DFT results

| compound | symmetry | case | experiment | functional | remark | result |
|---|---|---|---|---|---|---|
| rhombohedral InGa3Al2N6 | R3, rhombohedral | - | - | r2SCAN+D3(BJ) | doubtful: it includes the strain energy of another functional's geometry | heat of formation -0.88 eV per atom |
| monoclinic CuZnP2O7 | C2, monoclinic | - | - | PBEsol | - | calculated electronic band gap 0.25 eV |
| hexagonal niobium carbide | P-6m2, hexagonal | - | NbC (Fm-3m): bulk modulus 296 GPa | HSE06 | - | bulk modulus B_0 295 GPa |
| Ruddlesden-Popper Ba2ZrO4 | I4/mmm | - | - | WC | - | median optical transition energy E_med 7.994 eV |
| monoclinic AlB2N3 | Cm, monoclinic | - | - | r2SCAN+rVV10 | doubtful | directionally averaged hole effective mass (harmonic mean) 1.062 m₀ |
| monoclinic gadolinium pyrosilicate | C2/m, monoclinic | - | - | HSE06 | - | CBM effective mass 0.53 m₀ |
| tetragonal Mn3CoGa4 | P4/mmm, tetragonal | biaxial ε_∥ = -1%, (110) plane | - | PBEsol | - | cell length a 2.723 Å; c-axis length 13.48 Å; ρ 8.355 g/cm3; mean nearest-neighbour distance 2.527 Å; shortest Ga nearest-neighbour distance 2.445 Å; maximum first-shell Ga–neighbour separation r_max 2.723 Å |
| monoclinic Pb2SnZnSe4 | Pm, monoclinic | - | - | PBEsol | - | volume per atom 31.2 Å^3/atom |